Simulation summary

Within LAK on r²SCAN geometries, a Ga atom (bonded to 4 O; 3.92 Å from the defect) at an O vacancy holding two H (charge 0; as two H on metals; the missing O was bonded to 3 In and 1 Zn; nearest metals In at 2.1 Å, In at 2.3 Å, Zn at 2.3 Å, In at 2.4 Å and Zn at 2.9 Å) in amorphous InGaZnO₄ (a-InGaZnO₄) (remark: such values missed their lab check; a learned potential made the glass; includes a lasting rearrangement of the glass) is found to have a ⁷¹Ga quadrupole coupling constant (C_Q) of -7.5 MHz.

Within r2SCAN, a Ga atom (bonded to 4 O; to 5 O without the defect; 3.90 Å from the defect) at an O vacancy (charge +2; the missing O was bonded to 3 Ga; nearest metals Ga at 1.9 Å, Ga at 2.0 Å, Ga at 2.1 Å, Ga at 2.7 Å and Ga at 2.9 Å) in amorphous Ga2O3 (remark: such values missed their lab check; a learned potential made the glass) is found to have a ⁷¹Ga quadrupole coupling constant (C_Q) of 23.7 MHz and an EFG asymmetry parameter η of 0.77.